Simulation summary

Task: estimate the HSE06 result for wurtzite ZnS doped with 50% Mg on the cation sites (no applied stress, one SQS realization with cell contents Zn₂₄Mg₂₄S₄₈) (remark: not checked against measurements).
Answer: piezoelectrically stiffened longitudinal sound velocity along the c axis 6.15 km s⁻¹

Task: estimate the r2SCAN result for Na and Al co-doped wurtzite ZnO (25% and 25% of cation sites, respectively) (no applied stress, one SQS realization with cell contents Zn₂₄Na₁₂Al₁₂O₄₈) (remark: not checked against measurements).
Answer: piezoelectrically stiffened longitudinal sound velocity along the c axis 6.43 km s⁻¹

Q: What does HSE06 give for wurtzite ZnS doped with 33.3% Ca on the cation sites (no applied stress, one SQS realization with cell contents Zn₃₂Ca₁₆S₄₈) (remark: not checked against measurements)?
A: The piezoelectrically stiffened longitudinal sound velocity along the c axis is 4.77 km s⁻¹.

Q: What does r2SCAN give for Sr and Ge co-doped wurtzite GaN (4.17% and 4.17% of cation sites, respectively) (no applied stress, one SQS realization with cell contents Ga₄₄Sr₂Ge₂N₄₈) (remark: not checked against measurements)?
A: The piezoelectrically stiffened longitudinal sound velocity along the c axis is 7.81 km s⁻¹.

Q: What does r2SCAN+rVV10 give for wurtzite GaN with Be on 16.7% of the cation sites and Hf on 16.7% of the cation sites (stress-free, one quasi-random Ga32Be8Hf8N48 cell) (remark: not checked against measurements)?
A: The piezoelectrically stiffened longitudinal sound velocity along the c axis is 6.81 km s⁻¹.

Task: estimate the HSE06 result for wurtzite GaN doped with 8.33% Cr on the cation sites (no applied stress, one SQS realization with cell contents Ga₄₄Cr₄N₄₈) (remark: not checked against measurements).
Answer: piezoelectrically stiffened longitudinal sound velocity along the c axis 7.89 km s⁻¹